V_O in TiN(001)/m-HfO2(010)/TiN(001) with 3.7×10¹⁴ cm⁻² extra O, 2.0 Å from the outermost atomic plane of the electrode at interface 2, coordinated by 2 Hf and 1 Ti, 9.4×10¹³ cm⁻² by LAK (remark: one site in one model; the defect moves or rebonds away from this site; includes another atom's leaving its site) -> Bader electron transfer from the defect to the electrode 1.13